Formula, Space group, Method, Result
Y₆BiAs₄, "Cmcm, #63", r²SCAN+rVV10, 4d orbital population per Y atom (occupied states) 2.0; 6s orbital population per Bi atom (occupied states) 1.6; centroid of the occupied Bi 6s PDOS (E_F = 0) -11.23 eV; 6p orbital population per Bi atom (occupied states) 3.9; centroid of the occupied Bi 6p PDOS (E_F = 0) -2.76 eV; 4s orbital population per As atom (occupied states) 1.5
NaLi₃Pa₄O₁₂, "Im3̄, #204", HSE06 hybrid DFT, calculated band gap 5.03 eV
BaAgSi₂, "Cmcm, #63", r2SCAN meta-GGA, EFG V_zz (Ba) -1.65 ×10²¹ V/m²; Ba quadrupolar asymmetry parameter η_Q 0.32; abs(C_Q) for Ba 9.41 MHz; max. NQR freq. (Ba) 4.78 MHz; EFG V_zz (Ag) 2.85 ×10²¹ V/m²; Ag quadrupolar asymmetry parameter η_Q 0.62
Rb₆BiSb, "P6̄m2, #187", r²SCAN+rVV10, hole effective mass in the ab plane 2.3 mₑ; effective mass of holes in the c direction 5.3 mₑ
ZrRuRhGa, F-43m, r2SCAN meta-GGA, 4d orbital population per Zr atom (occupied states) 2.9; centroid of the occupied Zr 4d PDOS (E_F = 0) -3.30 eV; 4d orbital population per Ru atom (occupied states) 7.5; centroid of the occupied Ru 4d PDOS (E_F = 0) -2.51 eV; 4d orbital population per Rh atom (occupied states) 8.3; centroid of the occupied Rh 4d PDOS (E_F = 0) -3.32 eV
Ta6WFe5, Cmmm, r2SCAN meta-GGA, mean Bader atomic volume of tantalum 14.7 Å³; mean Bader atomic volume of tungsten 18.9 Å³; mean Bader atomic volume of iron 14.1 Å³
MnGaAl₂, "I4/mmm, #139", r2SCAN meta-GGA, volume scaling exponent of the magnetic moment 1.37; bulk modulus 85.2 GPa
K₂SrNpF₈, "Pmmm, #47", r²SCAN+U, Np–F nearest-neighbor distance 2.21 Å; Sr–F nearest-neighbor distance 2.45 Å; K–F nearest-neighbor distance 2.58 Å
YTiZn₂, "P4/mmm, #123", r2SCAN meta-GGA, ρλ along the worst axis 33.3 ×10⁻¹⁶ Ω m²
Cu₂P₈Se₃Br₂, "Pbcm, #57", r²SCAN+rVV10, closest P–P contact distance 2.20 Å; Cu–P nearest-neighbor distance 2.21 Å; P–Se nearest-neighbor distance 2.26 Å; Cu–Br nearest-neighbor distance 2.43 Å
ScP₂S₆, "R3, #146", r²SCAN+rVV10, mean imaginary dielectric constant ε₂ due to interband transitions at wavelengths of 800 to 2500 nm 5.3
Na₂CdIrCl₈, "P2/m, #10", r²SCAN+rVV10, ΔE_f -1.31 eV atom⁻¹